Calculated properties

Formula; Case; Theory; Remark; Result
clean (110)-oriented NiAl surface; "C atom (bonded to H and C, and to Al and 2 Ni of the surface; one of 2 alike) of intact adsorbed C2H2, 1.08 nm⁻² coverage"; r2SCAN ΔSCF on r2SCAN+rVV10 geometries; not checked against measurements; "core-level C 1s binding-energy shift (relative to C bonded to H and C in gaseous C2H2, after adding the adsorbate-free surface's work function) -3.04 eV; initial-state part of the C 1s shift (relative to C bonded to H and C in gaseous C2H2, after adding the adsorbate-free surface's work function) 1.22 eV; final-state (screening) part of the C 1s shift (relative to C bonded to H and C in gaseous C2H2, after adding the adsorbate-free surface's work function) -4.26 eV"
Si(100)-(2×1) with the dangling bond of every dimer atom saturated by one H; "C atom (in C7H10Ru; bonded to 3 C and Ru) of the adsorbed product of the step Si-H* + Ru(EtCp)(dmpd) → Si-Ru(EtCp)* + Hdmpd (dmpd = 2,4-dimethylpentadienyl), 0.85 nm⁻² coverage"; HSE06 ΔSCF on r2SCAN+rVV10 geometries; "not checked against measurements; the product may have lower forms; less sure, as electrons probably drifted into a level that the hole pulls down"; core-level C 1s binding-energy shift (relative to C bonded to 3 C and Ru in gaseous Ru(EtCp)(dmpd), 1.42, 1.43, 1.50 and 2.23 Å from its heavy neighbours) -0.32 eV
clean Ir(111); "C atom (bonded to H and 2 C, and to Ir of the surface; C-C 1.43 to 1.48 Å, C-surface Ir 2.28 Å) of intact adsorbed CpH, 0.98 nm⁻² coverage"; r2SCAN ΔSCF on r2SCAN+rVV10 geometries; not checked against measurements; "core-level C 1s binding-energy shift (relative to C bonded to H and 2 C in gaseous CpH, 1.35 and 1.46 Å from its heavy neighbours, after adding the adsorbate-free surface's work function) -0.62 eV; initial-state part of the C 1s shift (relative to C bonded to H and 2 C in gaseous CpH, 1.35 and 1.46 Å from its heavy neighbours, after adding the adsorbate-free surface's work function) 2.56 eV; final-state (screening) part of the C 1s shift (relative to C bonded to H and 2 C in gaseous CpH, 1.35 and 1.46 Å from its heavy neighbours, after adding the adsorbate-free surface's work function) -3.18 eV"
clean (110)-oriented RuAl surface; C atom (bonded to O and S, and to 2 Ru of the surface) of intact adsorbed COS, 1.00 nm⁻² coverage; r2SCAN ΔSCF on r2SCAN+rVV10 geometries; "not checked against measurements; at best metastable, as a reacted form is lower"; "core-level C 1s binding-energy shift (relative to C bonded to O and S in gaseous COS, after adding the adsorbate-free surface's work function) -5.26 eV; initial-state part of the C 1s shift (relative to C bonded to O and S in gaseous COS, after adding the adsorbate-free surface's work function) -0.91 eV; final-state (screening) part of the C 1s shift (relative to C bonded to O and S in gaseous COS, after adding the adsorbate-free surface's work function) -4.35 eV"
α-cristobalite SiO₂(101) surface with 4.9 single silanol groups per nm²; "C atom (in C9H16HfN2; bonded to H, 2 C and Hf; one of 5 alike) of the adsorbed product of the step O-Hf(C5H5)(NMe2)2* + H → O-Hf(C5H5)(NMe2)(NMeCH2)* + H2 (earlier: HfCp(NMe2)3 binds at O-H and loses NMe2 as HNMe2), 0.61 nm⁻² coverage"; r2SCAN ΔSCF on r2SCAN+rVV10 geometries; "not checked against measurements; the product may have lower forms"; "core-level C 1s binding-energy shift (relative to C bonded to H, 2 C and Hf in gaseous HfCp(NMe2)3) 0.25 eV; initial-state part of the C 1s shift (relative to C bonded to H, 2 C and Hf in gaseous HfCp(NMe2)3) 0.81 eV; final-state (screening) part of the C 1s shift (relative to C bonded to H, 2 C and Hf in gaseous HfCp(NMe2)3) -0.56 eV"
(110) surface of molybdenum with a 2×1 superstructure of oxygen in threefold hollows at half-monolayer coverage; "C atom (in C5HF6O2; bonded to O and 2 C; one of 2 alike) of reacted hexafluoroacetylacetone (enol) (split into C5HF6O2 (on Mo) and H (on O)), 0.89 nm⁻² coverage"; PBEsol ΔSCF on r2SCAN+rVV10 geometries; "not checked against measurements; other products may be lower"; core-level C 1s binding-energy shift (relative to C bonded to O and 2 C in gaseous Hhfac, 1.31, 1.36 and 1.52 Å from its heavy neighbours, after adding the adsorbate-free surface's work function) -4.22 eV
bare NiSi(010), in the setting Pnma, whose b is the shortest axis; "C atom (in C5H5; bonded to H and 2 C, and to Si of the surface) of reacted MgCp2 (split into C5H5Mg (on Ni) and C5H5 (on Ni and Si)), coverage 0.89 per nm²"; r2SCAN ΔSCF on r2SCAN+rVV10 geometries; "not checked against measurements; the thin slab distorts; the surface is metastable, as it has a lower form; other products may be lower"; "core-level C 1s binding-energy shift (relative to C bonded to H, 2 C and Mg in gaseous MgCp2, after adding the adsorbate-free surface's work function) -0.92 eV; initial-state part of the C 1s shift (relative to C bonded to H, 2 C and Mg in gaseous MgCp2, after adding the adsorbate-free surface's work function) 1.43 eV; final-state (screening) part of the C 1s shift (relative to C bonded to H, 2 C and Mg in gaseous MgCp2, after adding the adsorbate-free surface's work function) -2.35 eV"
bare Ru(0001); C atom (bonded to H, 2 C and Ru, and to 3 Ru of the surface) of intact adsorbed Ru(EtCp)2, coverage 0.99 per nm²; r2SCAN ΔSCF on r2SCAN+rVV10 geometries; "not checked against measurements; at best metastable, as a reacted form is lower"; "core-level C 1s binding-energy shift (relative to C bonded to H, 2 C and Ru in gaseous Ru(EtCp)2, 1.43, 1.43 and 2.18 Å from its heavy neighbours, after adding the adsorbate-free surface's work function) 0.81 eV; initial-state part of the C 1s shift (relative to C bonded to H, 2 C and Ru in gaseous Ru(EtCp)2, 1.43, 1.43 and 2.18 Å from its heavy neighbours, after adding the adsorbate-free surface's work function) 3.26 eV; final-state (screening) part of the C 1s shift (relative to C bonded to H, 2 C and Ru in gaseous Ru(EtCp)2, 1.43, 1.43 and 2.18 Å from its heavy neighbours, after adding the adsorbate-free surface's work function) -2.45 eV"
β-Si₃N₄ (0001) surface without adsorbates; "C atom (in C2H3O; bonded to O and C, and to N of the surface) of reacted acetic acid (split into C2H3O (on N and Si) and OH (on Si)), 0.67 nm⁻² coverage"; HSE06 ΔSCF on r2SCAN+rVV10 geometries; "not checked against measurements; the surface is metastable, as it has a lower form; other products may be lower; less sure, as electrons probably drifted into a level that the hole pulls down"; core-level C 1s binding-energy shift (relative to C bonded to 2 O and C in gaseous AcOH) -1.03 eV
Ge(100)-(2×1) with the dangling bond of every dimer atom saturated by one H; "C atom (in C9H24HfN3; bonded to 3 H and N; one of 3 alike) of the adsorbed product of the step Ge-H* + Hf(NEtMe)4 → Ge-Hf(NEtMe)3* + HNEtMe, 0.78 nm⁻² coverage"; HSE06 ΔSCF on r2SCAN+rVV10 geometries; "not checked against measurements; the product may have lower forms"; core-level C 1s binding-energy shift (relative to C bonded to 3 H and N in gaseous Hf(NEtMe)4) -0.60 eV
sapphire (alumina); complex of a carbon-for-oxygen substitution and an interstitial hydrogen atom, charge +1, atom: C with 1 H at 1.08 Å, 1 O at 1.71 Å and 4 Al at 1.99 to 2.22 Å, part of the defect; PBEsol ΔSCF on r2SCAN geometries; "such values missed their lab check; less sure, as charge may have moved towards the hole"; core-level C 1s binding-energy shift (relative to C on Al's site at charge +1) -6.56 eV
hydroxylated (1̄11) surface of monoclinic HfO₂ with 2.3 terminal and 2.3 bridging OH groups per nm²; "C atom (bonded to 3 C and Ru; one of 3 alike) of intact adsorbed (2,4-dimethylpentadienyl)(ethylcyclopentadienyl)ruthenium, 0.76 nm⁻² coverage"; HSE06 ΔSCF on r2SCAN+rVV10 geometries; not checked against measurements; core-level C 1s binding-energy shift (relative to C bonded to 3 C and Ru in gaseous Ru(EtCp)(dmpd), 1.43, 1.43, 1.50 and 2.15 Å from its heavy neighbours) 0.00 eV
4H-SiC slab with SiO₂-covered polar surfaces; "C atom (bonded to 1 H at 1.09 Å and 3 Si at 1.99 to 2.01 Å; 0.5 Å into the amorphous SiO2 from the interface at the Si face (0001) of 4H-SiC) in a stack"; PBEsol ΔSCF on HSE06 geometries; "atoms' shifts narrowly missed their lab check; one small model of the interface; includes this model's interface dipole"; "core-level C 1s binding-energy shift (relative to the mean line inside the 4H-SiC) 0.34 eV; initial-state part of the C 1s shift (relative to the mean line inside the 4H-SiC) 0.54 eV; final-state (screening) part of the C 1s shift (relative to the mean line inside the 4H-SiC) -0.20 eV"
pristine am-InGaZnO₄ surface; "C atom (in CH3; bonded to 3 H, and to Ga of the surface) of the adsorbed product of the step AlMe2* → AlMe* + Me* (earlier: AlMe3 monomer dissociates at its bond to Me), 0.86 nm⁻² coverage"; PBEsol ΔSCF on r2SCAN+rVV10 geometries; "not checked against measurements; one small patch, and a learned potential made the glass; the product may have lower forms"; core-level C 1s binding-energy shift (relative to C bonded to 3 H and Al in gaseous AlMe3) 0.15 eV